{"compound": "Si-site C near the boundary between SiO2 and polar-face 4H-SiC", "system": "a-SiO2/4H-SiC(000-1) C-face, interface 2, 1.3 Å into the a-SiO2, site bonded to 4 O", "method": "TASK", "remark": "one site in one model; one charge is only metastable; the same calculation in HSE06 missed its lab check", "Fermi level above the 4H-SiC VBM at which charge states +2 and +1 have equal formation energy [eV]": -0.28, "Fermi level above the 4H-SiC VBM at which charge states +2 and 0 have equal formation energy [eV]": -0.17, "Fermi level above the 4H-SiC VBM at which charge states +1 and 0 have equal formation energy [eV]": -0.07}